Task: estimate the HSE06 ΔSCF on r2SCAN geometries result for an O atom (neighbours Ga at 1.92 Å (which has 4 O), Ga at 1.94 Å (4 O), Zn at 1.99 Å (5 O), In at 2.28 Å (6 O); 2.47 Å from the defect) at an O vacancy (charge +2; the missing O was bonded to 2 In and 1 Ga; nearest metals Ga at 2.4 Å, In at 2.5 Å, In at 2.5 Å, Ga at 3.0 Å and Zn at 3.1 Å) in InGaZnO₄ with an amorphous structure (remark: not checked against measurements; a learned potential made the glass; without the cell's charged background, about 0.2 eV higher per unit of positive charge).
Answer: O 1s chemical shift in binding energy, referenced to the average of all O sites in the defect-free film 0.99 eV

Q: What does HSE06 ΔSCF on r2SCAN+rVV10 geometries give for an O atom (in AlCl3HHfO2; bonded to Al and Hf) of the adsorbed product of the step Al-O-H* + HfCl4 → Al-O-HfCl3* + HCl (earlier: AlMe3 monomer binds at O-H and loses Me as CH4, then H2O replaces the grafted group's Me with OH, releasing CH4 (twice)) on α-cristobalite SiO2(101) with 4.9 single silanols per nm² (coverage 0.61 per nm²) (remark: not checked against measurements; the product may have lower forms)?
A: The XPS chemical shift of O 1s vs. O bonded to 2 H in H₂O(g) is -3.36 eV.